Calculated properties

A defect pair of an oxygen self-interstitial and an oxygen self-interstitial in corundum (alumina) (lowest formation energy configuration for each q) was studied in HSE (remark: not checked against measurements), where its lowest principal value of the elastic dipole (positive if it expands the crystal) (charge 0) equals 25.1 eV, its middle principal value of the elastic dipole (positive if it expands the crystal) (charge 0) equals 32.9 eV and its highest principal value of the elastic dipole (positive if it expands the crystal) (charge 0) equals 61.2 eV.

A defect pair of a tungsten-on-hafnium substitution and interstitial hydrogen in m-hafnium oxide (lowest formation energy configuration for each q) was studied in DD-r2SCAN (remark: the supercell may bias an open shell's anisotropy; not checked against measurements), where its lowest principal value of the elastic dipole (positive if it expands the crystal) (charge +1, Fermi level at the valence band top) equals -4.5 eV, its middle principal value of the elastic dipole (positive if it expands the crystal) (charge +1, Fermi level at the valence band top) equals -2.7 eV and its highest principal value of the elastic dipole (positive if it expands the crystal) (charge +1, Fermi level at the valence band top) equals 0.9 eV.

Within r²SCAN, a vacancy of Ga next to interstitial H in wurtzite GaN (P63mc) (in its lowest form at each charge) (remark: the spin is unsure; not checked against measurements) is found to have a lowest principal value of the elastic dipole (positive if it expands the crystal) (charge 0) of 1.7 eV, a middle principal value of the elastic dipole (positive if it expands the crystal) (charge 0) of 2.0 eV and a highest principal value of the elastic dipole (positive if it expands the crystal) (charge 0) of 3.9 eV.

Within HSE, B on Si's site next to C on N's site in beta-Si3N4 (P63/m) (in its lowest form at each charge) (remark: the supercell may bias an open shell's anisotropy; not checked against measurements) is found to have a lowest principal value of the elastic dipole (positive if it expands the crystal) (charge +1, Fermi level at the valence band top) of -24.8 eV, a middle principal value of the elastic dipole (positive if it expands the crystal) (charge +1, Fermi level at the valence band top) of 2.6 eV and a highest principal value of the elastic dipole (positive if it expands the crystal) (charge +1, Fermi level at the valence band top) of 8.6 eV.

A defect pair of a boron-on-carbon substitution and a carbon-site vacancy in 4H-silicon carbide (lowest-energy structure on the migration pathway) was studied in r²SCAN (remark: a rival form or path lies close; not checked against measurements), where its lowest principal value of the elastic dipole (positive if it expands the crystal) (charge +1, Fermi level at the valence band top) equals 4.5 eV, its middle principal value of the elastic dipole (positive if it expands the crystal) (charge +1, Fermi level at the valence band top) equals 5.3 eV and its highest principal value of the elastic dipole (positive if it expands the crystal) (charge +1, Fermi level at the valence band top) equals 8.9 eV.

Within HSE, F on O's site next to a vacancy of O in HfSiO4 (I41/amd) (in its lowest form at each charge) (remark: not checked against measurements) is found to have a lowest principal value of the elastic dipole (positive if it expands the crystal) (charge +3, Fermi level at the valence band top) of 2.2 eV, a middle principal value of the elastic dipole (positive if it expands the crystal) (charge +3, Fermi level at the valence band top) of 4.7 eV and a highest principal value of the elastic dipole (positive if it expands the crystal) (charge +3, Fermi level at the valence band top) of 16.1 eV.

A defect pair of interstitial fluorine and interstitial oxygen in zinc-blende Si₀.₅Ge₀.₅ (F-43m) (ordered alloy, lowest-energy configuration for each charge state) was studied in HSE (remark: not checked against measurements), where its lowest principal value of the elastic dipole (positive if it expands the crystal) (charge -1, Fermi level at the valence band top) equals 2.6 eV, its middle principal value of the elastic dipole (positive if it expands the crystal) (charge -1, Fermi level at the valence band top) equals 4.7 eV and its highest principal value of the elastic dipole (positive if it expands the crystal) (charge -1, Fermi level at the valence band top) equals 17.3 eV.

Within r²SCAN, a defect pair of a silicon-on-germanium substitution and a germanium-site vacancy in tetragonal germanium dioxide (lowest formation energy configuration for each q) (remark: the supercell may bias an open shell's anisotropy; not checked against measurements) is found to have a lowest principal value of the elastic dipole (positive if it expands the crystal) (charge -2, Fermi level at the valence band top) of -8.0 eV, a middle principal value of the elastic dipole (positive if it expands the crystal) (charge -2, Fermi level at the valence band top) of 1.2 eV and a highest principal value of the elastic dipole (positive if it expands the crystal) (charge -2, Fermi level at the valence band top) of 4.5 eV.

Within HSE, a defect pair of a carbon-on-oxygen substitution and an oxygen-site vacancy in wurtzite zinc oxide (lowest-energy structure on the migration pathway) (remark: a rival form or path lies close; not checked against measurements) is found to have a lowest principal value of the elastic dipole (positive if it expands the crystal) (charge 0) of -1.5 eV, a middle principal value of the elastic dipole (positive if it expands the crystal) (charge 0) of 9.5 eV and a highest principal value of the elastic dipole (positive if it expands the crystal) (charge 0) of 11.1 eV.

Within HSE, Si on Al's site next to a vacancy of Al in wurtzite AlN (P63mc) (in its lowest form at each charge) (remark: not checked against measurements) is found to have a lowest principal value of the elastic dipole (positive if it expands the crystal) (charge -2, Fermi level at the valence band top) of -13.0 eV, a middle principal value of the elastic dipole (positive if it expands the crystal) (charge -2, Fermi level at the valence band top) of 10.3 eV and a highest principal value of the elastic dipole (positive if it expands the crystal) (charge -2, Fermi level at the valence band top) of 13.4 eV.

A defect pair of a lithium-on-zinc substitution and interstitial fluorine in IGZO (InGaZnO₄) (P2/m) (ordered cation arrangement, most stable geometry at each charge q) was studied in r²SCAN (remark: the supercell may bias an open shell's anisotropy; not checked against measurements), where its lowest principal value of the elastic dipole (positive if it expands the crystal) (charge -1, Fermi level at the valence band top) equals 0.1 eV, its middle principal value of the elastic dipole (positive if it expands the crystal) (charge -1, Fermi level at the valence band top) equals 10.5 eV and its highest principal value of the elastic dipole (positive if it expands the crystal) (charge -1, Fermi level at the valence band top) equals 12.0 eV.

Within HSE, interstitial copper in tetragonal rutile tin dioxide (lowest-energy structure on the migration pathway) (remark: the supercell may bias an open shell's anisotropy; not checked against measurements) is found to have a lowest principal value of the elastic dipole (positive if it expands the crystal) (charge +2, Fermi level at the valence band top) of 5.6 eV, a middle principal value of the elastic dipole (positive if it expands the crystal) (charge +2, Fermi level at the valence band top) of 10.4 eV and a highest principal value of the elastic dipole (positive if it expands the crystal) (charge +2, Fermi level at the valence band top) of 14.7 eV.